Computed values

Q: What does r2SCAN give for the Cu₃Ge₂Sb(101̄2) surface [P6₃/mmc]?
A: The surface energy is 0.67 J/m2.

Task: estimate the r2SCAN result for the LaSb(202̄1) surface [P6̄m2].
Answer: surface energy 0.76 J/m2

Q: What does r2SCAN+rVV10 give for the Cs₂S₂O₆(213̄0) surface [P6₃mc]?
A: The surface energy is 0.31 J/m2.

Q: What does r2SCAN give for the ScPd₅As(001) surface [P4/mmm] (another termination)?
A: The surface energy is 1.30 J/m2.

Task: estimate the r2SCAN+rVV10 result for the Hf₃Te₂Se₄(101̄0) surface [P31m].
Answer: surface energy 0.83 J/m2

Q: What does r2SCAN+rVV10 give for the (10-1) surface of Si2TeS3 [C2]?
A: The surface energy is 0.70 J/m2.

Q: What does r2SCAN give for the Ge₃Te₂Se(011̄2) surface [P3m1]?
A: The surface energy is 0.20 J/m2.

Task: estimate the r2SCAN result for the LaIrSb₃(101) surface [Pbcm].
Answer: surface energy 0.92 J/m2

Q: What does r2SCAN give for the SrIn₂O₄(130) surface [Cmcm]?
A: The surface energy is 0.82 J/m2.

Task: estimate the r2SCAN result for the Lu₅CN₄(110) surface [P4/nmm].
Answer: surface energy 1.31 J/m2

Q: What does r2SCAN give for the ScNb₄C₄H(310) surface [I4/m]?
A: The surface energy is 1.78 J/m2.

Task: estimate the r2SCAN result for the (111) surface of Ge5Te6 [Cc] (remark: may be polar).
Answer: surface energy 0.17 J/m2

Task: estimate the r2SCAN result for the (310) surface of K6Mg3As4S12 [P-43m] (remark: perhaps lowered by a distortion).
Answer: surface energy 0.14 J/m2

Task: estimate the r2SCAN result for the Ti₄GeB₄N(101̄7) surface [P6̄m2].
Answer: surface energy 2.44 J/m2

Task: estimate the r2SCAN+rVV10 result for the Sn₄SiTe₅(112̄0) surface [R3m] (remark: perhaps lowered by a distortion).
Answer: surface energy 0.41 J/m2

Q: What does r2SCAN give for the (11-21) surface of Mn3SnGe2 [P6/mmm]?
A: The surface energy is 1.07 J/m2.

Task: estimate the r2SCAN result for the (30-31) surface of V3CoBe3B2 [P-62m] (no spin).
Answer: surface energy 3.26 J/m2

Task: estimate the r2SCAN result for the CsFeAl₂F₉(131) surface [C2/c] (remark: may be polar).
Answer: surface energy 0.75 J/m2

Q: What does r2SCAN give for the Cu₆SnO₃(011̄2) surface [R3̄]?
A: The surface energy is 1.13 J/m2.

Task: estimate the r2SCAN result for the ZnCoS₂(201) surface [P4̄m2] (remark: may be polar).
Answer: surface energy 0.92 J/m2

Task: estimate the r2SCAN+rVV10 result for the Ca₂Si(112̄1) surface [P6₃/mmc].
Answer: surface energy 0.18 J/m2

Task: estimate the r2SCAN result for the La₂IrTe(101̄4) surface [R3̄m].
Answer: surface energy 0.56 J/m2

Q: What does r2SCAN give for the Ti₄CAs₃(101̄0) surface [P6₃/mmc]?
A: The surface energy is 1.14 J/m2.

Task: estimate the r2SCAN result for the Tl₂AgInSb₂Te₂Se₄(011̄4) surface [P3̄m1].
Answer: surface energy 0.24 J/m2